compound & symmetry & case & theory & result \\
\hline
HfZr$_{2}$N$_{3}$ & Cm, no. 8 & ε_[001] = +2.4%, uniaxial & PET-OMAD-S (machine-learned potential) & E(ε) − E(0) 6.770 meV/atom; σ (uniaxial, tension positive) 7.515 GPa \\
CoFe$_{2}$O$_{4}$ & Fd$\bar{3}$m, no. 227 & -3% biaxial strain parallel to (001), zero out-of-plane strain & rigid-ion Morse (force field) & E(ε) − E(0) 24.12 meV/atom; mean in-plane normal stress in the tension-positive convention -13.34 GPa \\